Calculated properties

Calculations on the reaction Ru(CH3)Cp(CO)2* + O* → Ru(CH2)Cp(CO)2* + OH* on Ru(0001) with harmonic transition-state theory on optB88-vdW//rev-vdW-DF2 (remark: the same calculation in rev-vdW-DF2 missed its lab check on barriers) yield a log10 of the forward rate constant in s⁻¹ at 200 °C, per site at unit coverages of -0.9, a log10 of the forward rate constant in s⁻¹ at 300 °C, per site at unit coverages of 1.5, a log10 of the forward rate constant in s⁻¹ at 400 °C, per site at unit coverages of 3.2 and a log10(k_rev/s⁻¹) at 300 °C, per site at unit coverages of 2.9.
With r2SCAN, we obtain for hydrogen interstitial (H_i) in amorphous InGaZnO₄ (charge -1, as a hydroxyl whose O is bonded to Zn at 1.96 Å, Ga at 2.08 Å, Zn at 2.31 Å, with the next O 2.5 Å from H) (remark: a learned potential made the glass; this method's wavenumbers just missed their lab check) an ω(O-H), harmonic stretch of 3682 1/cm, an O–H bond distance of 0.970 angstrom and a QB(H) of 0.57 e.
Calculations on a C atom (in C2H5O; bonded to 2 H, O and C) of reacted EtOH (split into C2H5O (on Hf) and H (on O)) on clean (001)-oriented monoclinic HfO₂ surface (coverage 0.95 per nm²) with PBEsol ΔSCF on r2SCAN+rVV10 geometries (remark: not checked against measurements; the surface is metastable, as it has a lower form; other products may be lower) yield a core-level C 1s binding-energy shift (relative to C bonded to 2 H, O and C in gaseous EtOH) of -0.60 eV.
Calculations on the reaction Al(C2H5)2(Cp)* → Al(C2H5)(Cp)* + C2H5* on Al-terminated Al3Ti(110) with rev-vdW-DF2 (remark: the barrier may be far too high, as the path may not begin at the reactant's lowest pose; the saddle is mainly another motion than the bond's breaking) yield a d(Al–C) at the transition state for the bond being cleaved of 2.06 angstrom, a modulus of the imaginary harmonic frequency of the transition structure on a rigid slab of 62 1/cm, a net Bader charge of the adsorbate at the transition state of -0.25 e and a ZPE correction to Ea,fwd of -0.02 eV.
With r2SCAN+rVV10, we obtain for HF on clean Si(100)-p(2×2) with buckled dimers (coverage 0.85 per nm², intact) (remark: at best metastable, as a reacted form is lower in r2SCAN+rVV10) an E_def(surface) of 0.08 eV, a ΔE_def of the adsorbate of 0.04 eV, an interaction energy of the strained adsorbate and surface in the distortion/interaction analysis of -0.47 eV, a nonlocal vdW term of the adsorption energy of -0.07 eV, an adsorption ΔZPE of 0.05 eV and a maximum harmonic frequency of the adsorbate of 3288 1/cm.
With PBEsol ΔSCF on r2SCAN+rVV10 geometries, we obtain for a surface Mg atom (bonded to 5 O, and to O of the adsorbate; 0.1 Å above the adsorbate-free surface's top heavy atom) beside intact adsorbed acetic acid on bare MgO(100) (coverage 0.71 per nm²) (remark: at best metastable, as a reacted form is lower) a Mg 2p3/2 core-level shift with respect to the substrate line of 0.58 eV.
With B2GP-PLYP-D3(BJ)//ωB97X-D3(BJ), we obtain for the C + OH dissociation channel of the isolated C(OH) molecule (remark: not checked against measurements) a bond cleavage energy at 0 K of 5.44 eV.
With rev-vdW-DF2, we obtain for an ordered monolayer of the phosphonic acid C8H19O3P (R-PO(OH)2 → RPO3H* + ½ H2, R = octyl) on clean gold (111) surface (remark: not checked against measurements; without the herringbone reconstruction; a small difference, which magnifies errors) an incremental reaction energy per added molecule (3.43 → 3.92 nm⁻², negative if exothermic) of -0.9 eV and an incremental reaction energy per added molecule (3.92 → 4.58 nm⁻², negative if exothermic) of -1.3 eV.
Calculations on the reaction HfCp(NMe2)3 → C11H22HfN3* + H* (by C-H scission; HfCp(NMe2)3 = (cyclopentadienyl)tris(dimethylamido)hafnium) at a full inhibitor layer of 1,3-dimethylimidazol-2-ylidene (bound by IMe → C5H7N2* + ½ H2; 3.4 per nm²) on pristine W(110) (1.48 nm² cell) with r2SCAN+rVV10 (remark: an unconfirmed saddle) yield a Bader charge of the reacting W atom at the transition state of 0.22 e, a Bader charge of the reacting C atom at the transition state of 0.18 e and a Bader charge of the reacting H atom at the transition state of -0.27 e.
Calculations on an In atom (bonded to 6 O at 2.04 to 2.40 Å) in amorphous indium gallium oxide with an atomic In:Ga ratio of 1:1 (defect-free, quenched sample 2) with r2SCAN with semicore states (remark: such values missed their lab check, which had only other elements; a learned potential made the glass) yield a ¹¹⁵In NQCC (C_Q) of -373 MHz.
With LAK on r2SCAN geometries, we obtain for an O atom (bonded to 2 In and 1 Ga at 1.88 to 2.19 Å) in amorphous In-Ga-Zn-O (In:Ga:Zn = 1:1:2) (defect-free, quenched sample 2) (remark: such values missed their lab check; a learned potential made the glass) a C_Q (e²qQ/h) of ¹⁷O of 4.22 MHz.
With ωB97M-V//r2SCAN+rVV10, we obtain for gaseous AlF2(NMe2) (remark: only r2SCAN+rVV10 has a lab check's verdict) a ΔE_dimerization per dimer (negative if bound) of -3.02 eV.
With transition-state theory on r2SCAN-D4//PBE0-D3(BJ), we obtain for the gas-phase reaction SnCl4 + NH3 → SnCl3(NH2) + HCl (remark: not checked against measurements; the saddle lies below the separated products; the barrier from the reactants' complex may be much higher) a log10(k_obs/s⁻¹) under pseudo-first-order conditions, 100 Pa co-reactant, 200 °C of -2.3, a log10(k_obs/s⁻¹) under pseudo-first-order conditions, 100 Pa co-reactant, 300 °C of -1.4 and a log10(k_obs/s⁻¹) under pseudo-first-order conditions, 100 Pa co-reactant, 400 °C of -0.7.
With HSE06 on r2SCAN geometries, we obtain for the O atom (of those within 4 Å) whose 1s level changes most at an O vacancy (charge +2) in amorphous indium zinc oxide with an atomic In:Zn ratio of 2:1 (remark: such values missed their lab check; a learned potential made the glass; some sites include a lasting rearrangement of the glass) a mean magnitude of the ¹⁷O quadrupolar coupling constant C_Q over 8 sites of 2.64 MHz, a 8-site minimum of the magnitude of C_Q = eQV_zz/h for O-17 of 1.57 MHz, a 8-site maximum of the magnitude of C_Q = eQV_zz/h for O-17 of 5.16 MHz, a 1σ variation over 8 sites in the unsigned ¹⁷O NMR quadrupolar coupling C_Q of 1.16 MHz, a site-averaged magnitude of C_Q for ¹⁷O coordinated to 3 In and 1 Zn (3 sites) of 2.07 MHz and a size of the quadrupole coupling C_Q of ¹⁷O (mean over the 3 sites where it's bonded to 4 In) of 2.41 MHz.
With PBEsol, we obtain for B at the coincidence interface of Rh(111) with Ti-terminated TiN(111) (one solute atom per 1.00 nm², matched at 16:13 surface cells, rotated by 13.9°, TiN strained by -0.4% and -0.4%) (remark: the same calculation in r2SCAN missed its lab check; an idealized interface, with no sites tried inside the TiN; the conductor would break within itself first) a solute-induced change in the work of separation per solute atom in the Rice-Wang model, solute on the TiN side after fracture (negative = embrittling) of 1.22 eV.
With scalar-relativistic ωB97M-V, we obtain for an isolated pair of neutral F and Si atoms (lowest electronic state found, spin-unrestricted) (remark: unlike r2SCAN's) a 2M_S at R = 0.125 Å of 1.
Calculations on interstitially incorporated Ru in amorphous Y₂Si₂O₇ (mean over cells' lowest sites) with HSE06 on r2SCAN geometries (remark: not checked against measurements; a learned potential made the glass) yield a (4+/3+) thermodynamic transition level above the valence band edge of 1.44 eV, a (3+/2+) thermodynamic transition level above the valence band edge of 2.18 eV, a (2+/+) thermodynamic transition level above the valence band edge of 3.37 eV, a (+/0) thermodynamic transition level above the valence band edge of 3.83 eV and a (0/-) thermodynamic transition level above the valence band edge of 4.25 eV.
Calculations on interstitial O at the coincidence interface of Al3Sc(111) with N-terminated TiN(111) (one solute atom per 0.87 nm², matched at 1:4 surface cells, rotated by 0°, TiN strained by -3.4% and -3.4%) with r2SCAN (remark: not checked against measurements; an idealized interface, with no sites tried inside the TiN) yield an energy of the solute at its most stable segregation site minus that at an interstitial site in bulk Al₃Sc of -1.07 eV.
Calculations on the reaction [C5H13O2Si]* + Mo(cht)(CO)3 → [C5H13O2Si]Mo(cht)(CO)2* + CO (Mo(cht)(CO)3 = tricarbonyl(cycloheptatriene)molybdenum) at a full inhibitor layer of trimethoxy(propyl)silane (bound by Si(nPr)(OMe)3 + H* → SiC5H13O2* + CH4O; 2.8 per nm²) on OH-terminated amorphous SiO₂ (4.1 OH nm⁻²) (1.45 nm² cell) with r2SCAN+rVV10 (remark: not checked against measurements; an unconfirmed saddle; one patch of a glass that a learned potential made; the slab has a lower form) yield a transition-state energy relative to the separated reactants of 1.27 eV and a transition-state energy relative to the adsorbed state of 1.87 eV.
Calculations on the interstitially O-doped asymmetric Σ75 52.2° (3 4̄ 0)/(2 1̄1 10) GB of CsCl-type RuAl (site ranked 41 of 127 from the most stable by a learned potential, 0.75 solute atoms per nm²) with r2SCAN yield a shortest O–Al interatomic distance of 1.85 angstrom, a Bader charge of the O solute of -1.48 e and an oxygen solute atomic volume from Voronoi tessellation of 9.2 Å3.
With RPA@PBEsol//r2SCAN+rVV10, we obtain for the reaction O(surface) + 2 HF(g) → 2 F(surface) + H2O(g) on surface of amorphous Al₂O₃, initially clean, on which O atoms at an areal density of 9.9 nm⁻² have each been replaced with 2 F (1.11 nm² cell) (remark: not checked against measurements; a rebuilt layer, which a real surface needn't reach; one patch of a glass that a learned potential made; the slab may be too thin) an integral reaction energy at this coverage, averaged from zero coverage of -1.69 eV.
Calculations on the electron-induced dipolar dissociation of gaseous Mg(SH)₂ into Mg(SH)⁺ and SH⁻ with r2SCAN-D4//ωB97X-D3(BJ) (remark: not checked against measurements) yield a 0 K thermochemical limit for the reaction of 8.61 eV.
Calculations on Mo adsorbed on free-standing single-layer 2H-MoS₂ with HSE06 (remark: the same atoms are lower as another defect; such sites, shapes and spins missed their lab check) yield a spin magnetic moment per supercell, charge state +1 of 5 μ_B and a spin magnetic moment per supercell, charge state -1 of 3 μ_B.
With r2SCAN, we obtain for the hcp Ru(0001) / 7.1 Cl atoms per nm² / fcc Rh(111) junction (listed from the bottom up, strained by up to 0.3%, close-packed rows parallel) (remark: this method missed its lab check; an idealized interface; it has moments that may be an artifact) a W_sep,min of 1.34 J m⁻².
With ωB97M-V//ωB97X-D3(BJ), we obtain for the gas-phase dissociation Si(CH2SiMe3)F3⁺ → SiF3⁺ + CH2SiMe3 (remark: not checked against measurements) a dissociation energy (T = 0 K) of 3.87 eV.
With HSE06 on r2SCAN geometries, we obtain for Ge (Fd-3m) substitutionally doped with 1.4×10²¹ cm⁻³ As (3.12 at.%) (periodic array of neutral dopants, at the undoped r2SCAN lattice, no spin-orbit coupling, conduction band edge taken at L) (remark: this method missed its lab check; the band edge that is followed isn't the host's outermost in this method) a calculated electron-induced band gap change in the pristine host (jellium model, equal carrier density) of -0.025 eV.
With B2GP-PLYP-D3(BJ)//ωB97X-D3(BJ), we obtain for the gas-phase dissociative ionization e⁻ + Ga(EtCp)Me2 → GaMe2 + EtCp⁺ + 2 e⁻ (remark: not checked against measurements; a ground state's spin is unsure) a 0 K thermochemical limit for the reaction of 10.84 eV.
Calculations on vapor-phase Fe(PF₃)₃ splitting into neutral Fe(PF₃)₂ and PF₃ fragments with B2GP-PLYP-D3(BJ)//ωB97X-D3(BJ) (remark: not checked against measurements; spin-contaminated) yield a bond cleavage energy at 0 K of 1.74 eV.
With unimolecular rate theory on CCSD(T)//PBE0-D3(BJ), we obtain for gaseous Al(C2H5)F2 (10 Pa in 100 Pa of N2) (remark: the same calculation in ωB97M-V missed its lab check on main-group rates) a common logarithm of the total one-step unimolecular decomposition rate constant, in s⁻¹, at 100 °C of -11.8, a common logarithm of the total one-step unimolecular decomposition rate constant, in s⁻¹, at 200 °C of -6.6, a common logarithm of the total one-step unimolecular decomposition rate constant, in s⁻¹, at 300 °C of -3.3, a common logarithm of the total one-step unimolecular decomposition rate constant, in s⁻¹, at 400 °C of -0.9 and a temperature at which the overall one-step unimolecular dissociation rate reaches 0.01 s⁻¹ of 350 °C.
With ωB97M-V//ωB97X-D3(BJ), we obtain for the gas-phase dissociation Ru(CO)3(CNMe)⁺ → Ru(CO)2(CNMe)⁺ + CO (CNMe: methyl isocyanide) (remark: not checked against measurements; far from the other functionals) a dissociation energy (T = 0 K) of 1.54 eV.
Calculations on the protolytic elimination of HCl from MoOCl₃ + HI to form MoOCl₂I in the gas phase with ωB97X-D3(BJ) yield a 298 K reaction entropy at 1 bar of -5.6 J/(mol K) and a vibrational zero-point term in ΔrH of 2.4 kJ mol⁻¹.
Calculations on the Y vacancy on Al/Y-terminated D019 Al3Y(10-10) (ideal cut, lowest-energy termination) with r2SCAN (remark: this method missed its lab check on pure metals' adatoms; a lower path may exist) yield a migration energy barrier in the [001] direction of 2.46 eV and a diffusion activation energy Q = E_f + Em along [001], stoichiometric crystal at 300 °C of 3.17 eV.